We ran r²SCAN on Co2 Ge2 U1 [C2/m, no. 12] and found that its N(EF) is 0.71 per eV per atom.
When MoFe3 [P4/mmm] is calculated with r²SCAN, the N(EF) is 0.56 per eV per atom.
When Ag4 Mg5 Pd1 [P4/mmm, no. 123] is calculated with r²SCAN, the N(EF) is 0.30 per eV per atom.
When Mg2Pd3Ga9 [C2/c] is calculated with r²SCAN, the N(EF) is 0.29 per eV per atom.
We ran r²SCAN on Bi1 Pd2 Sc1 [Fm-3m, no. 225] and found that its N(EF) is 0.32 per eV per atom.
When Ce1 Si1 [Pnma, no. 62] is calculated with r²SCAN, the N(EF) is 1.15 per eV per atom.
When Li2 Sb1 [P-62c, no. 190] is calculated with r²SCAN, the N(EF) is 0.16 per eV per atom.
We ran r²SCAN on SrLa8Co4 [I4/m] and found that its N(EF) is 0.87 per eV per atom.
When Ni1 O6 Ru1 Te1 [P-31c, no. 163] is calculated with r²SCAN+U, the N(EF) is 0.11 per eV per atom.
When La3 S1 Se2 [P-3m1, no. 164] is calculated with r²SCAN+rVV10, the N(EF) is 0.60 per eV per atom.
When Nb8Sn2Ge [C2/m] is calculated with r²SCAN, the N(EF) is 0.66 per eV per atom.
When Pd2 Pt1 Sn1 [P4/mmm, no. 123] is calculated with r²SCAN, the N(EF) is 0.20 per eV per atom.
When In1 Ni4 Ti5 [P4/m, no. 83] is calculated with r²SCAN, the N(EF) is 0.78 per eV per atom.
We ran r²SCAN on Mg2 Zn1 Zr1 [P4mm, no. 99] and found that its N(EF) is 0.49 per eV per atom.
When Ga2 Nb5 Sn1 [Fmmm, no. 69] is calculated with r²SCAN, the N(EF) is 0.67 per eV per atom.
We ran r²SCAN on CuAu6Sn [P4/mmm] and found that its N(EF) is 0.34 per eV per atom.